First-principles data

PBE predicts that MgZn7O8 [No. 6] (-1.6% uniaxial strain along [010]) has a V/N of 12 Å^3/atom.
PET-OMAD-S (machine-learned potential) gives GeSi3 [No. 51] a V/N of 21 Å^3/atom.
PBE gives Nb7Co6 μ phase a V/N of 14 Å^3/atom.
PBEsol gives In2AlSb2As [P3m1] (-1.2% biaxial strain in the (0001) plane) a V/N of 30 Å^3/atom.